Simulation summary

Formula  Space group  Case  Method  γ_surf [J/m2]
MgZn4S4Te(11-20)  R3m  5.9 Å film  r²SCAN  0.44